Computed values

Formula  Symmetry  Method  Remark  Formation enthalpy [eV atom⁻¹]  experimental value
Ag2ZnO2  P21/c  vdW-DF-cx  -  -0.64  -
O2 Se1 Sr1 Zr1  P4/mmm, tetragonal  DFT (PBE)  -  -2.54  -
SrAl2ZrO6 (strontium aluminum zirconium oxide)  I-42m, tetragonal  r2SCAN meta-GGA  -  -3.35  -
GaAl3S6 (gallium aluminum sulfide)  R-3, rhombohedral  SevenNet-l3i5 (machine-learned potential)  -  -0.90  -
Ge4SSeTe2  Pmm2  DFT (PBEsol)  doubtful: it includes the strain energy of another functional's geometry  -0.14  -
Sc4AlN5 (scandium aluminum nitride)  R-3m, rhombohedral  PET-OMat-S (machine-learned potential)  -  -1.79  -
ScAlN2 (scandium aluminum nitride)  P4/mmm, tetragonal  PET-MAD-S 1.6+D3(BJ) (machine-learned potential)  -  -1.75  -
zinc-blende SiGe  F-43m, cubic  DFT-LDA  -  0.02  -
CuPt-ordered GaAlAs2  -  PET-OMAD-S (machine-learned potential)  -  -0.19  -
Ge1 Pt2 Si1  Pmc21, orthorhombic  DFT (PBE)  doubtful: it includes the strain energy of another functional's geometry  -0.52  -
Fe2Pt3Co3 intermetallic  P4mm, tetragonal  MACE-MPA-0 (machine-learned potential)  -  -0.12  -
Al1 B1 N3 Y1  P3m1, trigonal  SevenNet-l3i5 (machine-learned potential)  -  -0.69  -
MgAgNiF6 (magnesium silver nickel fluoride)  P-31c, trigonal  PBE+U  -  -2.46  -
LiHfZr2 intermetallic  Pmm2, orthorhombic  PW91  doubtful: it includes the strain energy of another functional's geometry  0.23  -
MgO  Fm-3m  PBE+D4  -  -2.79  formation enthalpy = -601.6 kJ/mol
Ba3GaPO7  P63mc  DFT (PBEsol)  doubtful: it includes the strain energy of another functional's geometry  -2.67  -
Al1 B7 N8  P-6m2, hexagonal  DFT-LDA  doubtful: it includes the strain energy of another functional's geometry  -1.09  -
Ga4 S1 Se2 Te1  P3m1, trigonal  PBE+D3(BJ)  -  -0.51  -
VPt2Si3 (vanadium platinum silicide)  Pmc21, orthorhombic  PET-OMAD-S (machine-learned potential)  -  -0.68  -
Ti4Fe2O  C2/m  r2SCAN meta-GGA  doubtful: it includes the strain energy of another functional's geometry  -0.69  -
Se1 Te1 V1  P-3m1, trigonal  optB88-vdW  doubtful: it includes the strain energy of another functional's geometry  -0.49  -
Hf2 N2 O1  P2, monoclinic  DFT-LDA  doubtful: it includes the strain energy of another functional's geometry  -2.52  -
ZrTiN2 (zirconium titanium nitride)  C2/m, monoclinic  DFT (PBE)  doubtful: it includes the strain energy of another functional's geometry  -1.67  -
MgNb3 intermetallic  Fm-3m, cubic  r2SCAN meta-GGA  doubtful: it includes the strain energy of another functional's geometry  0.28  -